{"compound": "YBi", "space_group": "P-6m2", "method": "Boltzmann transport at a constant relaxation time (r2SCAN's bands fitted to HSE06's, with spin-orbit coupling)", "p-type Nv*K* at 600 K and a carrier density of 10²⁰ cm⁻³": 9.8}
{"compound": "WSi", "space_group": "P-6m2, hexagonal", "method": "Boltzmann transport at a constant relaxation time (r2SCAN's bands fitted to HSE06's, with spin-orbit coupling)", "p-type Nv*K* at 600 K and a carrier density of 10²⁰ cm⁻³": 6.3}